Simulation summary

Task: estimate the r2SCAN+rVV10 result for Na2BaSnTe4 [I-42m].
Answer: hull distance 0.0 meV per atom, atomization energy per atom 3.31 eV/atom, calculated density 5.06 g/cm3 and energy of formation including the spin-orbit interaction -1.055 eV/atom

Task: estimate the HSE06 result for Tl2Ca(CO3)2 [R-3m].
Answer: calculated smallest valence-to-conduction band separation at the same k-point 4.93 eV, calculated Eg^SOC 4.70 eV and calculated lowest direct bandgap including spin-orbit interaction 4.70 eV